We ran HSE06 on tetragonal Ti2CaSrO6 in P4/mmm, no. 123 (1 + 1 superlattice) (remark: doubtful: two programs disagree under PBEsol) and found that its imaginary part of the refractive index at 193 nm is 1.495.
We ran PBEsol on cubic ZnMg3Se4 in P-43m, no. 215 and found that its imaginary part of the refractive index at 193 nm is 1.635, its directionally averaged long-wavelength refractive index is 2.302 and its birefringence n∥ − n⊥ relative to the optic axis is 0.000.
We ran r2SCAN on Y2TaNbO8 in I-4 (1 + 1 superlattice) (remark: doubtful: two programs disagree under PBEsol) and found that its imaginary part of the refractive index at 193 nm is 0.862.